DFT results

DFT-PBEsol predicts that lead mercury telluride (PbHg<sub>3</sub>Te<sub>4</sub>) [R3m, No. 160] has a directionally averaged hole effective mass (harmonic mean) of 0.462 mₑ.
hybrid DFT (HSE06) predicts that ordered In<sub>1.5</sub>Al<sub>0.5</sub>NSb [Pmm2, No. 25] (remark: doubtful: it includes the strain energy of another functional's geometry) has a heat of formation of 0.1 eV atom⁻¹.
hybrid DFT (HSE06) gives Fe5Ni6Ga [C2/m] (remark: doubtful: it includes the strain energy of another functional's geometry) a heat of formation of -0.2 eV atom⁻¹.
PET-MAD-S 1.6+D3(BJ) (machine-learned potential) gives As<sub>2</sub>S<sub>2</sub>Se [R-3m, No. 166] (remark: without LO-TO splitting) a maximum zone-center phonon frequency (no LO-TO splitting) of 322 cm-1.
HISS predicts that manganese aluminum [Pm-3m, No. 221] (moments aligned ↑↑↓↓) (remark: doubtful: it includes the strain energy of another functional's geometry) has a relative total energy (ferromagnetic start = 0) of 187.8 meV per Mn atom.
OFR2 gives chromium iron sulfide (CrFe<sub>3</sub>S<sub>4</sub>) [P-43m, No. 215] (remark: doubtful) a V/N of 18 A^3/atom.
rVV10 gives C6I2N4S2 [P21/c] (at 6 GPa) (remark: doubtful: the gap is so narrow that the bands may be crossed or inverted) a computed lowest direct band-gap energy E<sub>dir</sub> of 0.334 eV.
DFT-PBEsol gives MnMoPtNi intermetallic [Pmmm, No. 47] (remark: doubtful) a computed electronic band gap of 0.0 eV.
HSE06+D3 gives C<sub>5</sub>H<sub>6</sub>N<sub>2</sub>O<sub>4</sub> [P-1, No. 2] a longest O–X distance (X = first-shell neighbor) of 1.261 angstrom.
PET-OMAD-S (machine-learned potential) predicts that ordered PbMgS<sub>0.5</sub>Se<sub>1.5</sub> [P4mm, No. 99] has a modulus of rigidity (Hill average) of 22.85 GPa, a Hill Young's modulus E<sub>H</sub> of 59.50 GPa, a single-crystal elastic constant C11 of 85.54 GPa, a single-crystal elastic constant C12 of 45.83 GPa, a single-crystal elastic constant C13 of 19.26 GPa and a single-crystal elastic constant C33 of 111.0 GPa.
PBEsol+D3(BJ) predicts that BaCaSb [P4/nmm] has a lowest zone-center optical phonon frequency (negative if imaginary) of 41.32 cm-1.
DFT (r2SCAN) gives CdMg4Se2Te3 [C2/m] (at 1.5 GPa) a V/N of 24 A^3/atom.